Si2S3O in C2 was studied in r²SCAN, where its mean lattice thermal conductivity at 300 K equals 14.12 W/(m K) and its mean lattice thermal conductivity at 300 K with a single isotope of each element equals 14.30 W/(m K). Within vdW-DF3-opt1, Cu2AlBSe4 in I-4 is found to have a volume of 19.0 Å³ per atom. Within r²SCAN, Sn5SSe2Te2 in R3m (remark: doubtful: the gap is so narrow that the bands may be inverted) is found to have a hole mass (harmonic mean over directions) of 2.268 m_e. Ba3Mn2S6 in I4/mmm was studied in r²SCAN, where its lattice constant a equals 4.702 Å, its lattice constant c equals 25.45 Å, its density equals 4.215 g/cm³ and its mean distance to the nearest neighbour equals 2.588 Å. Mg4ZnCdAs4 in Cm was studied in HSE06, where its theoretical band gap equals 0.89 eV. Ti3Co in P63/mmc was studied in r²SCAN (remark: without LO-TO splitting), where its highest zone-center phonon frequency equals 339 cm⁻¹. Cs2PbSe2O8 in R-3m was studied in LDA, where its formation energy equals -1.30 eV per atom. half-Heusler ZrPdSn was studied in GW (G0W0 from PBEsol), where its theoretical band gap equals 0.70 eV.